Simulation summary

SCAN+rVV10 gives Co2SiGe [Pm] (4 + 4 superlattice) a DOS within ~0.4 eV of EF of 0.522 states/eV per atom.
OFR2 predicts that Cr3Cu [Pm-3n] has a DOS within ~0.4 eV of EF of 1.118 states/eV per atom.
r2SCAN predicts that V2Ru2CoNiPt2 [Pmmm] (1 + 1 superlattice) has a DOS within ~0.4 eV of EF of 0.846 states/eV per atom.
r2SCAN-L gives TiTa [Pmma] (2 + 2 superlattice) a DOS within ~0.4 eV of EF of 1.257 states/eV per atom.
TASK gives InNi4Sb [F-43m] (remark: doubtful: the average over energy may be far from the value at the Fermi level itself, and can even change the other way) a DOS within ~0.4 eV of EF of 0.721 states/eV per atom.
PBEsol predicts that RhRuMoW [P4/mmm] (4 + 4 superlattice) has a DOS within ~0.4 eV of EF of 0.789 states/eV per atom.
rSCAN gives GaAu2Mg [P6_3/mmc] a DOS within ~0.4 eV of EF of 0.213 states/eV per atom.
TASK gives W2FeMnP4 [P-6m2] (2 + 2 superlattice) a DOS within ~0.4 eV of EF of 0.427 states/eV per atom, a degree of spin polarisation around EF of -40.02 % and a maximum local spin moment of 2.762 μB.
HSEsol predicts that PdTeSe [P-3m1] (4 + 4 superlattice) has a DOS within ~0.4 eV of EF of 0.345 states/eV per atom.
mBEEF predicts that GaInO2 [R-3m] has a DOS within ~0.4 eV of EF of 0.127 states/eV per atom.
HSE06 gives Au3Pd3Mg2 [Pmm2] (1 + 1 superlattice) a DOS within ~0.4 eV of EF of 0.240 states/eV per atom.
PBEsol gives Sn2FeTaLa [Cmmm] (2 + 2 superlattice) a DOS within ~0.4 eV of EF of 0.783 states/eV per atom, a degree of spin polarisation around EF of -15.75 % and a maximum local spin moment of 2.238 μB.
LDA gives Cu3Ru3Ir2 [P-6m2] (1 + 1 superlattice) a DOS within ~0.4 eV of EF of 1.217 states/eV per atom.
r2SCAN+rVV10 predicts that VHfSe4 [P-3m1] has a DOS within ~0.4 eV of EF of 0.405 states/eV per atom, a degree of spin polarisation around EF of 71.97 % and a maximum local spin moment of 1.497 μB.
rev-vdW-DF2 predicts that 3R-niobium disulfide has a DOS within ~0.4 eV of EF of 0.721 states/eV per atom.
rVV10 gives SnTiZr2S2Se6 [Cm] (2 + 2 superlattice) a DOS within ~0.4 eV of EF of 0.240 states/eV per atom.
PBEsol predicts that Ag2In2SeSTe2 [R3m] (1 + 1 superlattice) has a DOS within ~0.4 eV of EF of 0.313 states/eV per atom.
PBEsol gives Fe3Si [Pm-3n] a DOS within ~0.4 eV of EF of 0.830 states/eV per atom, a degree of spin polarisation around EF of 2.18 %, a maximum local spin moment of 2.026 μB, a MCA energy (positive for easy-axis anisotropy) of 0.000 meV per atom, a Ku of 0.000 MJ/m³ and an atomic orbital magnetic moment (most magnetic element) of 0.041 μB. When Fe3Si (D0_3 (AlFe3 type), Fm-3m) is measured, the magnetic anisotropy constant is 0.0108 MJ/m³ (0 K). When Fe3Si (DO3, Fm-3m) is measured, the ordered moment is 2.3 μB (for Fe, B site, neutron diffraction).
TM gives Sc2ZrO [P63/mmc] a DOS within ~0.4 eV of EF of 0.919 states/eV per atom.
r2SCAN gives RhSr2 [Fm-3m] a DOS within ~0.4 eV of EF of 0.706 states/eV per atom.
WC gives CdLaSi [I4_1md] a DOS within ~0.4 eV of EF of 0.634 states/eV per atom.
vdW-DF-C09 predicts that TiZrHfN [Cm] (2 + 2 superlattice) has a DOS within ~0.4 eV of EF of 0.740 states/eV per atom.
PBEsol predicts that CoB (cobalt monoboride) [Pnma] (remark: doubtful: the average over energy may be far from the value at the Fermi level itself, and can even change the other way) has a DOS within ~0.4 eV of EF of 0.380 states/eV per atom.
r2SCAN gives Zn2SiGeP4 [Pc] (2 + 2 superlattice) a DOS within ~0.4 eV of EF of 0.115 states/eV per atom.